Computed values

A defect pair of a Cl-on-C substitution and a P-on-Si substitution in 4H-SiC (4H polytype, charge 0, on the C site with 4 Si at 1.88 to 1.90 Å and the Si site with 4 C at 1.89 to 1.90 Å, atom: Si with 3 C at 1.85 Å and 3 Si at 2.48 to 2.50 Å, 2.6 Å from the defect) was studied in r2SCAN, where its ground-state q_Bader(Si) equals 1.94 e and its Bader charge difference Δq of Si (defective minus pristine crystal) equals -0.80 e.